{"formula": "ReGe₅₃", "sg": "F-43m", "xc": "HSE06", "calculated band gap [eV]": 0.00}